Formula & Symmetry & System & Method & Remark & Result \\
\hline
AgCuCdSnSe4 & I-4 & (001)-oriented surface, terminated by a half layer of Se, with AgCd beneath and, on the other side, terminated by a half layer of Se, with CuSn beneath & r2SCAN+rVV10 & - & mean specific surface energy 0.80 J/m2; mean direction-averaged surface stress (tensile positive) 0.1 N/m \\
scheelite-type CaMoO4 & I41/a & neutral Ca vacancy, Ca-rich & r2SCAN & - & ΔM_tot 0.0 Bohr magnetons \\
strontium phosphinate & C2/c & (100)-oriented surface, terminated by 2 H, with P beneath, from the bulk band edges & HSE06 & - & E_vac − E_CBM -0.12 eV \\
trisodium antimonate & P2/c & (010)-oriented surface, Na-terminated, with Na and 2 O beneath & r2SCAN & - & specific surface energy 0.71 J/m2 \\
Pd2PTe2 & P6_3/mmc & - & r2SCAN+rVV10 & - & exfoliation energy normalised by in-plane area 29.7 meV/Å²; E_exfoliation 77 meV/atom; exfoliation energy without layer relaxation 37.8 meV/Å²; monolayer density of states at the Fermi level 0.54 per eV per atom; Φ_monolayer 4.62 eV \\
MgO & - & H migration by the interstitial mechanism, rock-salt, charge +1 & HSE06 & this method missed its lab check & migration energy barrier for 3D percolation 0.36 eV \\
Rb3Ac2BiS6 & C2/m & lead-on-bismuth substitution & r2SCAN+rVV10 with HSE06 band edges & - & number of unpaired electrons (q = +1) 0.00; number of unpaired electrons (q = 0) 1; number of unpaired electrons (q = -1) 0.00 \\
Ca2RhCuIn & Imm2 & (110)-oriented surface, terminated by a half layer of In, with Ca beneath & r2SCAN & - & work function Φ 3.12 eV \\
wurtzite gallium mononitride & - & gallium-on-nitrogen antisite defect & HSE06 & further charges may be stable & (+/0) donor level above the valence band 2.15 eV; (+/0) donor level below the conduction band 1.05 eV; (0/-) acceptor level above the valence band 2.47 eV; (0/-) acceptor level below the conduction band 0.73 eV \\
ordered Cd0.5Zn0.5Te & R3m & chromium-on-zinc substitution & r2SCAN+rVV10 with HSE06 band edges & further charges may be stable & (+/0) donor level above the valence band 0.25 eV; (+/0) donor level below the conduction band 1.44 eV; (0/-) acceptor level above the valence band 1.17 eV; (0/-) acceptor level below the conduction band 0.51 eV \\
Tb4PtGa12 & Im-3m & (100)-oriented surface, terminated by a half layer of Ga, with Tb4Ga2 beneath & r2SCAN & - & work function Φ 3.30 eV \\
Cu0.746Rh0.254 & Fm-3m & disordered solid solution & r2SCAN & - & mixing enthalpy ΔH_mix 27.7 meV/atom; regular-solution coefficient of the mixing energy 0.146 eV per shared site; crystallographic density D_x 10.05 g/cc; deviation from Vegard's law, (V − V_Vegard)/V_Vegard 1.3 % \\